Simulation summary

ordered In0.5Ga0.5P in P3m1, constrained to the InGaAs2 lattice by HSEsol -> theoretical smallest direct gap 0.538 eV [lab value: unstrained In0.5Ga0.5P (alloy, F-43m): band gap = 1.85 eV (direct)]
ordered Sn0.375Si0.125Ge0.5 in P-43m, +1.6% biaxial strain in (001), no Poisson relaxation by DFT-PBEsol -> DOS within ~0.2 eV of EF 0.056 states/eV per atom
B2 VRu in Pm-3m, (001) biaxial strain, ε = -2% by SevenNet-l3i5 (machine-learned potential) -> lowest ω_opt(Γ) (< 0 if imaginary) 58.37 1/cm
CsGa7 in R-3m, -1.5% axial strain in the [1-100] direction by PET-OMAD-S (machine-learned potential) -> E_strained − E_unstrained 1.101 meV/atom, σ (uniaxial, tension positive) -0.947 GPa